Formula, Symmetry, Case, Functional, Remark, Result
dissociation of adsorbed CHCHCHCHCHO into adsorbed CHCHCCHCHO and H on Cu(111), -, -, rev-vdW-DF2, this method missed its lab check, activation energy from the adsorbed reactant 1.12 eV
"Ga-substituted 4H-SiC (P63mc, 2.78% of Si atoms replaced, dopant density 1.3×10²¹ cm⁻³)", -, "periodic array of neutral dopants, site beside 4 C (hexagonal), at the undoped r2SCAN lattice, site symmetry 3m, no spin-orbit coupling", TASK on r2SCAN geometries, "not checked against measurements; another form is close in energy, and other methods may prefer it", unfolded spectral weight at the Fermi level 69 %; proportion of the band's wavefunction weight on Ga sites at E = EF 6.8 %; wavefunction weight of the undoped band on the replaced atom at kF 0.7 %
amorphous ternary oxide containing indium and gallium in a mole ratio of 1 to 1, -, "O atom (bonded to 2 In and 1 Ga; 3.20 Å from the defect) at an O vacancy (charge 0; the missing O was bonded to 1 In and 3 Ga; nearest metals In at 1.5 Å, Ga at 1.6 Å, Ga at 2.7 Å, Ga at 2.7 Å and Ga at 3.1 Å)", LAK on r2SCAN geometries, such values missed their lab check; a learned potential made the glass; includes a lasting rearrangement of the glass, ¹⁷O C_Q 5.74 MHz
Th2S3-type Ti2O3, Pnma, -, r2SCAN+rVV10//rev-vdW-DF2, not checked against measurements, "formation free energy at 200 °C including harmonic vibrational contributions, with solid Ti and O2 gas at 1 bar as reference states -2.945 eV atom⁻¹; formation free energy at 300 °C including harmonic vibrational contributions, with solid Ti and O2 gas at 1 bar as reference states -2.884 eV atom⁻¹; formation free energy at 400 °C including harmonic vibrational contributions, with solid Ti and O2 gas at 1 bar as reference states -2.824 eV atom⁻¹"
amorphous SiO2 with 4.1 OH/nm², -, "reaction [C2H3O2]* + MoO2Br2 → Br* + [C2H3O2]MoO2Br at a full inhibitor layer of acetic acid (bound by AcOH + OH* → C2H3O2* + H2O; 3.4 per nm²), 1.45 nm² cell", rev-vdW-DF2//r2SCAN+rVV10, not checked against measurements; a higher saddle may lie on the way; an unconfirmed saddle; one patch of a glass that a learned potential made; the slab has a lower form, ETS relative to the separated reactants 1.01 eV; activation barrier from the adsorbed state 1.67 eV
KB6 (potassium hexaboride), "Pm-3m, cubic", r2SCAN structure, PBEsol, -, "specific Sharvin conductance, (001) plane 0.422 ×10¹⁵ S/m²; specific Sharvin conductance, (110) plane 0.444 ×10¹⁵ S/m²; specific Sharvin conductance, (111) plane 0.433 ×10¹⁵ S/m²"
a-SiBCN containing 8 at.% H (Si28B24N54C8H10 cell), -, "one H2O molecule, at one cell's bottleneck, centred 1.7 Å from the nearest atom of the undisturbed glass, closest contact O to B 1.63 Å", PBE0-D3(BJ) on r2SCAN+rVV10 geometries, "not checked against measurements; the glass is a bond-switching model; for the intact gas, which may also react with the glass; the gas only turns or shifts at the saddle", "activation energy for permeation, from the gas phase to the top of the easiest path through the glass 0.18 eV; migration barrier from the lowest-energy site to the highest saddle point on the most favorable path through the glass 1.37 eV"
sublimation 1/2 Ga2(C7H17N2)2Cl2H2(s) → GaC7ClH18N2(g) (C7H17N2 has SMILES CN(C)CC(C)(C)C[NH-]), -, "molecular crystal, space group P21/c, 2 formula units per primitive cell", r2SCAN-D4//rev-vdW-DF2, the same calculation in rev-vdW-DF2 missed its lab check on differences between like compounds, "energy of sublimation in the static-lattice approximation 124.7 kJ/mol; enthalpy of sublimation at 298 K, estimated as the static sublimation energy minus 2RT 119.7 kJ/mol"
alpha-Ga2O3, R-3c, Mn on Ga's site, r2SCAN, -, manganese Bader net charge at a total defect charge of +3 2.08 e; manganese Bader net charge at a total defect charge of +2 2.05 e; manganese Bader net charge at a total defect charge of +1 2.01 e; manganese Bader net charge at a total defect charge of 0 1.83 e; manganese Bader net charge at a total defect charge of -1 1.50 e
the aqueous oxidation of the Ge-Ge bond of Ge(GeH3)(OH)2-GeH3 (a cluster model of germanium) by peracetic acid with HF, -, "3 further explicit waters, etchant at 1 mol/L, its parts already together, multistep oxidation", r2SCAN-D4/SMD//B3LYP-D4, "this method missed its lab check; the change with temperature is unreliable; B3LYP-D4 and ωB97M-V disagree, so the saddle may be misplaced; ωB97M-V's barriers for Ge and SiGe are far above those from measured etch rates", log10 of the Eyring rate constant per bond (s⁻¹) at 80 °C and 1 M preassociated etchant 3.5
180° domain boundary on (10-10) in wurtzite CdS, -, "the zigzag inversion boundary IDB*, at +3% biaxial strain across the polar axis", r2SCAN+rVV10, not checked against measurements; small changes of the gap are unreliable, "computed energy gap (of a single domain, on the supercell's k-mesh) 1.51 eV; computed energy gap (with the walls, on the supercell's k-mesh) 1.51 eV; ΔEv (relative to single domain) 0.01 eV; ΔEc relative to a single domain 0.01 eV"
MoSi2 (molybdenum disilicide), "I4/mmm, tetragonal", "freestanding 1.17 nm thick membrane with (001) surface orientation, made, 9 atomic layers, both faces Si-terminated and cut 1.29 Å above the next Mo layer, with 9.7 F atoms/nm² adsorbed in an ordered layer on the top face, 300 K, current along [010]", PBEsol on rescaled r2SCAN geometries, not checked against measurements, ballistic conductance per unit width at E − EF = -0.2 eV 6.21 G₀/nm; ballistic conductance per unit width at E − EF = -0.1 eV 5.51 G₀/nm; ballistic conductance per unit width at E − EF = +0.1 eV 6.06 G₀/nm; ballistic conductance per unit width at E − EF = +0.2 eV 6.18 G₀/nm
bromellite (beryllium oxide), -, "H interstitial defect, charge -1", r2SCAN, -, H–Be distance to the 3 nearest Be neighbors 1.43 Å; radial force constant kr between H and each of its 3 nearest Be neighbours 3.9 eV/Å²; H–O distance to the 3 nearest O neighbors 2.01 Å; radial force constant kr between H and each of its 3 nearest O neighbours 4.8 eV/Å²; d(H–O) for the 4th–6th nearest O atoms 2.03 Å; k_stretch(H–O) for the 4th–6th nearest O 5.6 eV/Å²
substitutional Zn on the Al site at the Σ3 (112)[1-10] symmetric tilt grain boundary of CsCl-type NiAl, -, "substituting on the most compressed Al site, one solute atom per 0.80 nm²", r2SCAN, not checked against measurements, impurity segregation energy with respect to a substitutional lattice site in bulk NiAl (negative if bound) 0.01 eV
pristine TiN(100), -, "reaction HfCl4 → HfCl3* + Cl* at a full inhibitor layer of aniline (bound by aniline → C6H6N* + ½ H2; 4.5 per nm²), less one molecule per cell,, 1.78 nm² cell, gas at 10 Pa", transition-state theory on r2SCAN+rVV10, "not checked against measurements; from a constrained structure, not a true saddle; the top may be a constrained point on the way into the layer; with estimated vibrations", "Arrhenius activation energy of the reaction from the adsorbed state at 250 °C 0.55 eV; log10 of the first-order pre-exponential factor for reaction of the adsorbed species in s⁻¹ at 250 °C 13.5; log10 k_fwd (k_fwd in s⁻¹, adsorbed reactant) at 250 °C 8.2; common logarithm of the rate coefficient for the reverse process (per second) at 250 °C -11.2; log10 of the reaction probability per impingement at T = 250 °C -2.7"
HCN adsorbed on Ru(0001) with an N precoverage of 5.9 nm⁻², -, 1.02 nm² cell, RPBE//rev-vdW-DF2, the same calculation in rev-vdW-DF2 missed its lab check on clean surfaces, adsorption energy (negative values indicate binding) -0.37 eV; coverage-induced change in adsorption energy from the clean surface (positive if weaker) 0.84 eV
clean Ru(0001) vs. amorphous SiO2 with 4.1 OH/nm², -, "initial uptake of tricarbonyl(trimethylenemethane)ruthenium after the inhibitor iodoethane (100 Pa; a full layer wherever it stays), precursor at 10 Pa", transition-state theory on rev-vdW-DF2//r2SCAN+rVV10 (no better than guessing on published processes), "this method missed its lab check on sticking probabilities; first steps on ideal surfaces, not a film's selectivity; one patch of a glass that a learned potential made; the limits are for a further step that takes 1 s or no time; the reference surface relaxed to a lower form; the slab has a lower form; this approach missed its lab check on selectivity; uptake on Ru(0001) is rough", "log10 uptake-rate ratio, Ru(0001) over SiO2, at 250 °C (lower bound) -4.1; log10 uptake-rate ratio, Ru(0001) over SiO2, at 350 °C (lower bound) -3.4; maximum log10 ratio of uptake rates, Ru(0001) over SiO2, at 250 °C (upper bound) -1.7; maximum log10 ratio of uptake rates, Ru(0001) over SiO2, at 350 °C (upper bound) 0.7"
gas-phase reaction HfCp2Cl2 + Si(O)(OSiH3)2 → Hf(OSi(OSiH3)2(cyclo[CHCHCHCHCH]))CpCl2, -, "second reactant: a molecular model of a silanone, which is an Si=O; surface modeled: silica", ωB97X-D3(BJ), -, length of the reacting Hf–C bond in the first reactant 2.48 Å; Mayer bond order in reactant 1 of the Hf–C bond involved in the reaction 1.80; Hirshfeld atomic charge on hafnium in reactant 1 0.51 e
AlN(0001) surface terminated by NH2 on three quarters of the top Al and by NH3 on the remaining quarter, -, "reaction Mo(CO)6 → Mo(CO)5* + CO, 1.00 nm² cell, gas at 10 Pa", transition-state theory on rev-vdW-DF2//r2SCAN+rVV10, this method missed its lab check on sticking probabilities; the polar slab has an unscreened field, "log10 of the net rate per site in s⁻¹ at 150 °C, ignoring competing reactions -13.3; log10 of the net rate per site in s⁻¹ at 250 °C, ignoring competing reactions -10.7; log10 of the net rate per site in s⁻¹ at 350 °C, ignoring competing reactions -8.9; log10 of the net rate per site in s⁻¹ at 450 °C, ignoring competing reactions -7.6"
neutral Ga atom interacting with a neutral Sr atom in vacuum, -, "lowest electronic state found, relative to the separate atoms", scalar-relativistic ωB97M-V, not checked against measurements, pair potential V(r) at r = 0.6 Å 1060.3 eV; pair potential V(r) at r = 0.7 Å 585.9 eV; pair potential V(r) at r = 0.8 Å 344.2 eV; pair potential V(r) at r = 0.9 Å 214.6 eV; pair potential V(r) at r = 1 Å 139.8 eV; pair potential V(r) at r = 1.1 Å 93.44 eV
wet-etch step in which aqueous NH2O⁻ breaks the Si-O bond of the SiO2 cluster model Si(OSiH3)2F-OSiH3, -, "3 further explicit waters, etchant at 1 mol/L, associative path", ωB97M-V/SMD//B3LYP-D4, this method missed its lab check; the change with temperature is unreliable, "ΔG‡(80 °C, largest rise from reactants or any earlier minimum) 61.5 kJ/mol; log10 of the per-bond transition state theory rate in s⁻¹ at 80 °C in 1 M etchant 3.8"
"clean W(110) vs. a-Si3N4, σ(NH2) = 4.3 nm⁻², σ(NH) = 4.3 nm⁻²", -, "initial uptake of bis(ethylbenzene)molybdenum after the inhibitor (dimethylamino)trimethylsilane (100 Pa; a full layer wherever it stays), precursor at 10 Pa", transition-state theory on optB88-vdW//r2SCAN+rVV10 (no better than guessing on published processes), "r2SCAN+rVV10 missed its lab check on sticking probabilities; first steps on ideal surfaces, not a film's selectivity; one patch of a glass that a learned potential made; the slab has a lower form; this approach missed its lab check on selectivity; uptake on Si3N4 is rough; uptake on W(110) is rough", "lg of the substrate-to-substrate uptake rate ratio, W(110) divided by Si3N4, T = 150 °C -2.7; lg of the substrate-to-substrate uptake rate ratio, W(110) divided by Si3N4, T = 250 °C -2.2; lg of the substrate-to-substrate uptake rate ratio, W(110) divided by Si3N4, T = 350 °C -1.8"
Co(NO)(ads) on CoAl(110) with Al/Co termination, -, -, RPBE//rev-vdW-DF2, the same calculation in rev-vdW-DF2 missed its lab check, "formation energy referenced to solid Co and gas-phase NH3, H2O and H2 2.60 eV"
solid Sc(C5H7O3)3 (C5H7O3 has SMILES COC(=O)C=C(C)[O-]), -, "molecular crystal, space group P-1, 2 formula units per primitive cell, hypothetical packing copied from the Al analogue", r2SCAN-D4//rev-vdW-DF2, the same calculation in rev-vdW-DF2 missed its lab check on differences between like compounds, "energy of sublimation in the static-lattice approximation 128.0 kJ/mol; enthalpy of sublimation at 298 K, estimated as the static sublimation energy minus 2RT 123.1 kJ/mol; D4 dispersion contribution to the static sublimation energy 79.3 kJ/mol"
single Al atom on freestanding 1H-MoSe2 monolayer with an Se divacancy formed by removing the top and bottom Se atoms of one column, -, -, RPBE on r2SCAN+rVV10 geometries, the same calculation in r2SCAN+rVV10 missed its lab check, "binding energy at the most stable site, relative to the free atom (positive = bound) 1.71 eV; energy at the penetration transition state, referenced to the free atom -0.18 eV; energy at the global minimum site vs. adatom on the pristine sheet -0.93 eV; transition-state energy of through-layer migration, adatom on the pristine layer as reference 0.60 eV"
"In-Ga-Zn oxide (amorphous, 2:3:1 metal atomic ratio)", -, "O atom (of a hydroxyl; neighbours Zn at 2.02 Å (which has 5 O), In at 2.29 Å (5 O), In at 2.34 Å (4 O); H at 0.985 Å; 0.99 Å from the defect) at interstitial H (charge -1; as a hydroxyl; nearest metals Zn at 2.4 Å, In at 2.5 Å, In at 2.5 Å, In at 2.6 Å and In at 2.9 Å)", r2SCAN, "such values missed their lab check; a learned potential made the glass; metals trap two of the electrons, and in HSE06 such forms are almost never as stable as charge +1; includes a lasting rearrangement of the glass", ¹⁷O C_Q -4.89 MHz; quadrupolar asymmetry parameter ηQ 0.53
amorphous In-Ga oxide (In:Ga = 1:5), -, "Ga atom (neighbours O at 1.80, 1.83, 1.89 and 1.93 Å; nearest metal Ga at 3.06 Å; 4.47 Å from the defect) at interstitial H (charge 0; as H on metal; nearest metals Ga at 2.2 Å, In at 2.8 Å, Ga at 2.8 Å, Ga at 3.0 Å and Ga at 3.1 Å)", LAK on r2SCAN geometries, a learned potential made the glass; the structure isn't a minimum in HSE06; this form is never the stable one in HSE06, l = 0 component of the spin population in the atom's PAW augmentation sphere 0.001 electrons; p spin population ρp inside the atom's PAW sphere 0.003 electrons; atomic d spin population ρd within the PAW radius 0.001 electrons
4H-silicon carbide, "P63mc, hexagonal", "O-H pair (O(C)–H(i)), 4H polytype, charge 0, spin 1/2, on the quasi-cubic site of C, about C1 symmetry", HSE06, this charge is never the stable one, combined contribution of all carbon atoms to the net spin magnetisation 0.19 electrons; combined contribution of all hydrogen atoms to the net spin magnetisation 0.09 electrons; combined contribution of all oxygen atoms to the net spin magnetisation 0.06 electrons; combined contribution of all silicon atoms to the net spin magnetisation 0.66 electrons
clean W(110), -, "reaction [C5H14NSi]* + Zr(NMe2)4 → NMe2* + [C5H14NSi]Zr(NMe2)3* (Zr(NMe2)4 = tetrakis(dimethylamido)zirconium) at a full inhibitor layer of (dimethylamino)trimethylsilane (bound by SiMe3(NMe2) → SiC5H14N* + ½ H2; 2.0 per nm²), 1.48 nm² cell, gas at 10 Pa", transition-state theory on r2SCAN+rVV10, not checked against measurements; with estimated vibrations, "log10 of the first-order pre-exponential factor for reaction of the adsorbed species in s⁻¹ at 250 °C 8.0; log10 k_fwd (k_fwd in s⁻¹, adsorbed reactant) at 250 °C -10.9"
"dissociative electron ionisation of an isolated GeF2Cl2 molecule into GeFCl2⁺, atomic fluorine and 2 outgoing electrons", -, -, PBE0-D3(BJ)//ωB97X-D3(BJ), not checked against measurements, thermodynamic threshold (T = 0 K) 13.90 eV
gas-phase reaction ScCp2(iPr) → ScCp2 + iPr, -, -, ωB97M-V//PBE0-D3(BJ), not checked against measurements, bond dissociation enthalpy at 298 K 223.0 kJ/mol; Gibbs free energy of reaction at 298 K and 1 bar 159 kJ/mol; Gibbs free energy of reaction at 500 K and 1 bar 117 kJ/mol; Gibbs free energy of reaction at 700 K and 1 bar 77 kJ/mol
amorphous In-Ga-Zn oxide (In:Ga:Zn = 1:1:2), -, "Ga atom (neighbours O at 1.81, 1.82 and 1.85 Å; nearest metal Zn at 3.08 Å; 2.2 Å from the defect) at an O vacancy (charge +1; the missing O was bonded to 2 Ga and 1 Zn; nearest metals Ga at 1.7 Å, Ga at 2.2 Å, Ga at 3.1 Å, Zn at 3.3 Å and Zn at 3.4 Å)", r2SCAN, a learned potential made the glass; this form is never the stable one in HSE06, l = 0 component of the spin population in the atom's PAW augmentation sphere 0.033 electrons; p spin population ρp inside the atom's PAW sphere 0.052 electrons; atomic d spin population ρd within the PAW radius 0.010 electrons